transition-state theory on r2SCAN+rVV10 run on bare W-terminated (0001) WC, reaction MoF6 → MoF4* + F* + F* (in which further bonds part too), supercell area 0.88 nm², p_gas = 10 Pa (remark: this method missed its lab check on sticking probabilities; a higher saddle may lie on the way; an upper limit; no saddle was found; other bonds change too) finished: log10 of net reaction events per site per second at 150 °C, disregarding competing reactions = 4.2, log10 of net reaction events per site per second at 250 °C, disregarding competing reactions = 4.2, log10 of net reaction events per site per second at 350 °C, disregarding competing reactions = 4.2, log10 of net reaction events per site per second at 450 °C, disregarding competing reactions = 4.1
transition-state theory on rev-vdW-DF2//r2SCAN+rVV10 run on hydroxylated monoclinic ZrO2(-111), with 4.5 bridging OH per nm², carrying the product of O-H* + Ru(EtCp)(dmpd) → O-Ru(EtCp)* + Hdmpd, reaction Ru(EtCp)* + H2 → RuH(EtCp)* + H* (with that H on an atom that held the fragment), supercell area 1.33 nm², p_gas = 10 Pa (remark: not checked against measurements; a barrierless path may exist; includes a rearrangement of the surface; the adsorbed and transition states count from slightly different forms of the surface; the product can fall back, so it assumes a further step that takes 1 s; the reference surface relaxed to a lower form; the surface rearranged as it relaxed; with estimated vibrations) finished: log10 of net reaction events per site per second at 150 °C, disregarding competing reactions = -5.1, log10 of net reaction events per site per second at 250 °C, disregarding competing reactions = -6.1, log10 of net reaction events per site per second at 350 °C, disregarding competing reactions = -6.8, log10 of net reaction events per site per second at 450 °C, disregarding competing reactions = -7.3
transition-state theory on r2SCAN+rVV10 run on bare Ru(0001) surface, reaction [C3H4F3S]* + Ru(tmm)(CO)3 → [C3H4F3S]Ru(tmm)(CO)2* + CO (Ru(tmm)(CO)3 = tricarbonyl(trimethylenemethane)ruthenium) at a full inhibitor layer of CF3C2H4SH (bound by CF3C2H4SH → C3H4SF3* + ½ H2; 5.7 per nm²), supercell area 1.57 nm², p_gas = 10 Pa (remark: not checked against measurements; from a constrained structure, not a true saddle; its electronic state is in doubt; the final products' energy is unknown; with estimated vibrations) finished: log10 of net reaction events per site per second at 150 °C, disregarding competing reactions = -109.1, log10 of net reaction events per site per second at 250 °C, disregarding competing reactions = -88.5, log10 of net reaction events per site per second at 350 °C, disregarding competing reactions = -74.5
transition-state theory on optB88-vdW//r2SCAN+rVV10 run on OH-terminated amorphous SiO2 (4.1 OH nm⁻²), reaction O-H* + AlHMe2 → O-AlHMe* + CH4 (AlHMe2 = hydridodimethylaluminium) at a full inhibitor layer of (dimethylamino)trimethylsilane (bound by SiMe3(NMe2) + H* → SiC3H9* + C2H7N; 2.8 per nm²), less one molecule per cell,, supercell area 1.45 nm², p_gas = 10 Pa (remark: not checked against measurements; one patch of a glass that a learned potential made; the slab has a lower form; with estimated vibrations) finished: log10 of net reaction events per site per second at 150 °C, disregarding competing reactions = 2.3, log10 of net reaction events per site per second at 250 °C, disregarding competing reactions = 1.5, log10 of net reaction events per site per second at 350 °C, disregarding competing reactions = 1.1
transition-state theory on optB88-vdW//r2SCAN+rVV10 run on OH-terminated amorphous Ta2O5 (4.7 OH nm⁻²), reaction O-H* + Ru(EtCp)(NC4H4) → O-Ru(NC4H4)* + EtCpH (Ru(EtCp)(NC4H4) = (ethylcyclopentadienyl)(pyrrolyl)ruthenium), supercell area 1.27 nm², p_gas = 10 Pa (remark: r2SCAN+rVV10 missed its lab check on sticking probabilities; one patch of a glass that a learned potential made; the slab has a lower form) finished: log10 of net reaction events per site per second at 250 °C, disregarding competing reactions = -10.5, log10 of net reaction events per site per second at 350 °C, disregarding competing reactions = -6.0, log10 of net reaction events per site per second at 450 °C, disregarding competing reactions = -3.6
transition-state theory on r2SCAN+rVV10 run on bare Cu(111) surface, reaction Ru(EtCp)(dmpd) → C14H19Ru* + H* (by C-H scission; Ru(EtCp)(dmpd) = (2,4-dimethylpentadienyl)(ethylcyclopentadienyl)ruthenium) at a full inhibitor layer of aniline (bound by aniline → C6H6N* + ½ H2; 5.4 per nm²), less one molecule per cell,, supercell area 1.48 nm², p_gas = 10 Pa (remark: not checked against measurements; a structure isn't fully relaxed; a surface atom is drawn up, over an unknown barrier; from a constrained structure, not a true saddle; the final products' energy is unknown; with estimated vibrations) finished: log10 of net reaction events per site per second at 150 °C, disregarding competing reactions = -32.7, log10 of net reaction events per site per second at 250 °C, disregarding competing reactions = -26.7, log10 of net reaction events per site per second at 350 °C, disregarding competing reactions = -22.5
transition-state theory on r2SCAN+rVV10 run on bare Pt(111), reaction Ru(dmpd)2 → Ru(dmpd)* + dmpd* (Ru(dmpd)2 = bis(2,4-dimethylpentadienyl)ruthenium), 1.07 nm² cell, gas at 10 Pa (remark: this method missed its lab check on sticking probabilities; a higher saddle may lie on the way; an unconfirmed saddle; crowded by its periodic images; its electronic state is in doubt; the adsorbed molecule has a nearly broken bond; with estimated vibrations) finished: log10 of net reaction events per site per second at 150 °C, disregarding competing reactions = -7.3, log10 of net reaction events per site per second at 250 °C, disregarding competing reactions = -3.3, log10 of net reaction events per site per second at 350 °C, disregarding competing reactions = -0.5, log10 of net reaction events per site per second at 450 °C, disregarding competing reactions = 1.5
transition-state theory on optB88-vdW//r2SCAN+rVV10 run on bare W(110) surface, reaction [C8H18O3P]H* + HfCl4 → [C8H18O3P]HfCl3* + HCl at a full inhibitor layer of octylphosphonic acid (bound by OctPO3H2 → PC8H18O3* + ½ H2; 5.4 per nm²), supercell area 1.48 nm², p_gas = 10 Pa (remark: not checked against measurements; from a constrained structure, not a true saddle; the final products' energy is unknown; with estimated vibrations) finished: log10 of net reaction events per site per second at 150 °C, disregarding competing reactions = -48.5, log10 of net reaction events per site per second at 250 °C, disregarding competing reactions = -39.5, log10 of net reaction events per site per second at 350 °C, disregarding competing reactions = -33.3
transition-state theory on optB88-vdW//r2SCAN+rVV10 run on amorphous TiO2 with 4.1 OH per nm² after the reaction O-H* + MoO2(acac)2 → O-MoO2(acac)* + Hacac, reaction MoO2(acac)* + H2 → MoHO(OH)(acac)*, supercell area 1.46 nm², p_gas = 10 Pa (remark: not checked against measurements; one patch of a glass that a learned potential made; the precursor's own reaction is doubtful; the product can fall back, so it assumes a further step that takes 1 s; with estimated vibrations) finished: log10 of net reaction events per site per second at 150 °C, disregarding competing reactions = -22.0, log10 of net reaction events per site per second at 250 °C, disregarding competing reactions = -19.9, log10 of net reaction events per site per second at 350 °C, disregarding competing reactions = -18.5, log10 of net reaction events per site per second at 450 °C, disregarding competing reactions = -17.5
transition-state theory on rev-vdW-DF2//r2SCAN+rVV10 run on a-Al2O3 (7.2 OH/nm²) bearing O-MoO2Br* from O-H* + MoO2Br2 → O-MoO2Br* + HBr, reaction MoO2Br* + H2 → MoHO2* + HBr, supercell area 1.11 nm², p_gas = 10 Pa (remark: not checked against measurements; one patch of a glass that a learned potential made; the slab has a lower form) finished: log10 of net reaction events per site per second at 150 °C, disregarding competing reactions = -16.0, log10 of net reaction events per site per second at 250 °C, disregarding competing reactions = -12.5, log10 of net reaction events per site per second at 350 °C, disregarding competing reactions = -10.1, log10 of net reaction events per site per second at 450 °C, disregarding competing reactions = -8.3
transition-state theory on rev-vdW-DF2//r2SCAN+rVV10 run on bare Mo(110) surface, reaction Mo(CO)6 → Mo(CO)5* + CO* at a full inhibitor layer of N,N-dimethylaniline (bound by PhNMe2 → C8H10N* + ½ H2; 2.0 per nm²), supercell area 1.54 nm², p_gas = 10 Pa (remark: not checked against measurements; from a constrained structure, not a true saddle; other bonds change too; with estimated vibrations) finished: log10 of net reaction events per site per second at 150 °C, disregarding competing reactions = -3.1, log10 of net reaction events per site per second at 250 °C, disregarding competing reactions = -3.2, log10 of net reaction events per site per second at 350 °C, disregarding competing reactions = -3.2
transition-state theory on optB88-vdW//r2SCAN+rVV10 run on OH-terminated amorphous HfO2 (6.7 OH nm⁻²), reaction O-H* + HfCp(OMe)3 → O-Hf(OMe)3* + CpH (HfCp(OMe)3 = (cyclopentadienyl)trimethoxohafnium) at a full inhibitor layer of butanethiol (bound by BuSH + OH* → C4H9S* + H2O; 3.3 per nm²), less one molecule per cell,, supercell area 1.19 nm², p_gas = 10 Pa (remark: not checked against measurements; one patch of a glass that a learned potential made; with estimated vibrations) finished: log10 of net reaction events per site per second at 150 °C, disregarding competing reactions = -4.1, log10 of net reaction events per site per second at 250 °C, disregarding competing reactions = -3.5, log10 of net reaction events per site per second at 350 °C, disregarding competing reactions = -4.0
transition-state theory on rev-vdW-DF2//r2SCAN+rVV10 run on clean TiN(100), reaction Ru(cymene)(chd) → Ru(chd)* + cymene* (Ru(cymene)(chd) = (1,3-cyclohexadiene)(p-cymene)ruthenium) at a full inhibitor layer of acetylacetone (enol) (bound by Hacac → C5H7O2* + ½ H2; 3.4 per nm²), less one molecule per cell,, supercell area 1.78 nm², p_gas = 10 Pa (remark: not checked against measurements; from a constrained structure, not a true saddle; its electronic state is in doubt; the final products' energy is unknown; with estimated vibrations) finished: log10 of net reaction events per site per second at 150 °C, disregarding competing reactions = -61.0, log10 of net reaction events per site per second at 250 °C, disregarding competing reactions = -49.8, log10 of net reaction events per site per second at 350 °C, disregarding competing reactions = -42.2
transition-state theory on HSE06-D3(BJ)//r2SCAN+rVV10 run on amorphous WO3 with 4.1 OH per nm² (a model of tungsten's native oxide), reaction MoCl5 → MoCl4* + Cl* at a full inhibitor layer of ethanol (bound by EtOH + OH* → C2H5O* + H2O; 3.4 per nm²), 1.46 nm² cell, gas at 10 Pa (remark: not checked against measurements; one patch of a glass that a learned potential made; the product can fall back, so it assumes a further step that takes 1 s; with estimated vibrations) finished: log10 of net reaction events per site per second at 250 °C, disregarding competing reactions = -1.3, log10 of net reaction events per site per second at 400 °C, disregarding competing reactions = -4.0, log10 of net reaction events per site per second at 550 °C, disregarding competing reactions = -5.7
transition-state theory on HSE06-D3(BJ)//r2SCAN+rVV10 run on Si(100)-(2×1), with one NH2 and one H on each dimer, and every NH2 on the same side of the row, reaction N-H* + RuCp2 → N-Ru(C5H5)* + CpH (RuCp2 = bis(cyclopentadienyl)ruthenium), 1.18 nm² cell, gas at 10 Pa (remark: r2SCAN+rVV10 missed its lab check on sticking probabilities; a higher saddle may lie on the way; an upper limit; with estimated vibrations) finished: log10 of net reaction events per site per second at 150 °C, disregarding competing reactions = -19.8, log10 of net reaction events per site per second at 250 °C, disregarding competing reactions = -15.8, log10 of net reaction events per site per second at 350 °C, disregarding competing reactions = -13.1, log10 of net reaction events per site per second at 450 °C, disregarding competing reactions = -11.1
transition-state theory on rev-vdW-DF2//r2SCAN+rVV10 run on amorphous MoO3 with 4.1 OH per nm² (a model of molybdenum's native oxide), carrying the product of O-H* + Mo(NtBu)2(NMe2)2 → O-Mo(NtBu)2(NMe2)* + HNMe2, reaction Mo(NtBu)2(NMe2)* + H2 → MoH(NtBu)2* + HNMe2, supercell area 1.46 nm², p_gas = 10 Pa (remark: not checked against measurements; from a constrained structure, not a true saddle; one patch of a glass that a learned potential made; with estimated vibrations) finished: log10 of net reaction events per site per second at 150 °C, disregarding competing reactions = -8.3, log10 of net reaction events per site per second at 250 °C, disregarding competing reactions = -6.0, log10 of net reaction events per site per second at 350 °C, disregarding competing reactions = -4.4, log10 of net reaction events per site per second at 450 °C, disregarding competing reactions = -3.2